β-Ga2Se3 [Cc], neutral H interstitial, 30-atom cell
functional: GGA-PBE
maximum host-atom displacement: 0.191 Å

MgAg6Zn [P4/mmm], neutral Mg interstitial, 32-atom cell
functional: r²SCAN
maximum host-atom displacement: 2.847 Å

rock salt ScN, neutral F interstitial (Fᵢ), cell size N_atoms = 32
functional: GGA-PBE
maximum host-atom displacement: 0.285 Å

α-B₂O₃ [P3₁21], neutral B self-interstitial (Bᵢ), cell size N_atoms = 45
functional: GGA-PBEsol
maximum host-atom displacement: 0.865 Å

Be₃Ni [I4/mmm], neutral H interstitial (Hᵢ), cell size N_atoms = 36
functional: GGA-PBEsol
maximum host-atom displacement: 0.073 Å

1T-NbS₂ [P3̄m1], neutral S self-interstitial (Sᵢ), biaxially strained by +1% in the (0001) plane, cell of 27 atoms
functional: PBE+D3(BJ)
maximum host-atom displacement: 0.378 Å

Ga₂AlN₃ [P3m1], neutral Ga self-interstitial (Gaᵢ), cell size N_atoms = 36
functional: GGA-PBE
maximum host-atom displacement: 1.255 Å

MgZnSi₂N₄ [P2₁], neutral vacant N site (VN) (site 4 of 4), cell size N_atoms = 32
functional: GGA-PBEsol
maximum host-atom displacement: 0.141 Å

TaAs [P-6m2], neutral B interstitial, 36-atom cell
functional: GGA-PBEsol
maximum host-atom displacement: 0.175 Å

Pt [I4/mmm], neutral C interstitial (Cᵢ), biaxially strained by -1% in the (001) plane, cell of 27 atoms
functional: GGA-PBE
maximum host-atom displacement: 0.075 Å

SnSi4C2Ge3 [Cm], neutral Ge interstitial, 30-atom cell
functional: r²SCAN
maximum host-atom displacement: 1.414 Å

HfZr₂GeO₈ [Pm], neutral Li interstitial (Liᵢ), cell size N_atoms = 24
functional: GGA-PBEsol
maximum host-atom displacement: 0.348 Å

Hf3ZrO8 [I-42m], neutral Hf interstitial, 24-atom cell
functional: GGA-PBEsol
maximum host-atom displacement: 2.422 Å

ordered In₀.₂₅Ga₀.₇₅As [P4̄m2], neutral In self-interstitial (Inᵢ), cell size N_atoms = 32
functional: DFT-LDA
maximum host-atom displacement: 1.582 Å

sillimanite (Al₂SiO₅), neutral vacant O site (VO) (next to 1 Si), cell size N_atoms = 32
functional: GGA-PBEsol
maximum host-atom displacement: 0.253 Å

ReO3-type WO₃, neutral Li interstitial (Liᵢ), cell size N_atoms = 32
functional: GGA-PBEsol
maximum host-atom displacement: 0.033 Å

4H-SiC, neutral C self-interstitial (Cᵢ), cell size N_atoms = 72
functional: r²SCAN
maximum host-atom displacement: 0.674 Å

2H-WSe₂, neutral O interstitial (Oᵢ), cell size N_atoms = 24
functional: PBE+D3(BJ)
maximum host-atom displacement: 0.098 Å

Zn₂GaAl₃O₈ [R3̄m], neutral O self-interstitial (Oᵢ), cell size N_atoms = 28
functional: GGA-PBEsol
maximum host-atom displacement: 0.598 Å

Cu₂ScGaO₄ [P3̄m1], neutral Ga self-interstitial (Gaᵢ), cell size N_atoms = 32
functional: GGA-PBE
maximum host-atom displacement: 1.694 Å

ordered Sr₀.₇₅Ca₀.₂₅Si₂ [R32], neutral Si self-interstitial (Siᵢ), cell size N_atoms = 24
functional: r²SCAN
maximum host-atom displacement: 1.281 Å

ThCr2Si2-type BaRh₂As₂, neutral N interstitial (Nᵢ), cell size N_atoms = 25
functional: GGA-PBEsol
maximum host-atom displacement: 0.234 Å

zinc blende MgSe, neutral Se self-interstitial (Seᵢ), cell size N_atoms = 32
functional: GGA-PBEsol
maximum host-atom displacement: 1.225 Å

Ga₃Al₂P₂As₃ [R3m], neutral H interstitial (Hᵢ), cell size N_atoms = 30
functional: GGA-PBE
maximum host-atom displacement: 0.537 Å